YFeO4 in I41/amd / GGA-PBE / calculated least direct gap: 0.44 eV